With r2SCAN meta-GGA, we obtain for Rh4Zn2InGa in P4/mmm a minimum Rh–Ga interatomic distance of 2.59 Å, a minimum Rh–Zn interatomic distance of 2.59 Å and a minimum Rh–In interatomic distance of 2.68 Å.
Calculations on Fe2PtAu in P4/mmm with r2SCAN meta-GGA yield a minimum Fe–Pt interatomic distance of 2.67 Å and a NN Au–Au separation of 2.75 Å.
Calculations on Li3MnF5 in P-1 with r2SCAN+U yield a minimum Li–F interatomic distance of 1.81 Å and a minimum Mn–F interatomic distance of 2.04 Å.
Calculations on Y2RhCu in P4/mmm with r2SCAN meta-GGA yield a minimum Y–Cu interatomic distance of 2.98 Å and a minimum Y–Rh interatomic distance of 2.98 Å.